First-principles data

Within HSE06, BCl3 (P63/m) is found to have a calculated band gap of 5.89 eV.

Within r²SCAN+rVV10, Li5Fe3S7 (lithium iron sulfide) (R3, #146) is found to have a density of 2.49 g/cm³, an energy above competing phases of 56 meV/atom and a cohesive energy of 3.94 eV/atom.

ordered Hf0.5Zr0.5Cl3 (P31m, #157) was studied in r²SCAN+rVV10, where its density equals 3.84 g/cm³, its energy above competing phases equals 50 meV/atom and its cohesive energy equals 4.64 eV/atom.

LaTiO3Cl (C2/m, #12) was studied in r²SCANh, where its calculated band gap equals 4.66 eV.

LaCuAl3 intermetallic (I4mm, #107) was studied in PBE, where its volume equals 19.8 Å³ per atom.

Within r2SCAN, Cs2TiTe3O12 (R-3m, #166) is found to have a volume of 14.7 Å³ per atom.

Within HSE06, CdGaAlTe4 (cadmium gallium aluminum telluride) (Pc, #7) is found to have a calculated least direct gap of 2.35 eV.

Cs2ZrTe3 (cesium zirconium telluride) (Cmcm, #63) was studied in PBE, where its energy above competing phases equals -106 meV/atom.